Simulation summary

Within B2GP-PLYP-D3(BJ)//ωB97X-D3(BJ), gaseous GaF2(OH) (name: difluoro(hydroxo)gallium) (remark: not checked against measurements) is found to have a vertical IP of 12.93 eV, an IP_ad of 11.91 eV, a vertical electron affinity EA_v of 0.35 eV, an adiabatic electron affinity (EA_a) of 1.34 eV and a negative-ion vertical detachment energy of 2.70 eV.